ωB97X-D3(BJ) predicts that gaseous Mg(OiPr)2⁻ (doublet, anion of: diisopropoxomagnesium) has a r(Mg-O) (center to ligand) of 1.880 Å and an O–Mg–O angle of 122 deg.